rVV10 predicts that YInS₃ [Cmc2₁] has a volume of 26 Å³/atom.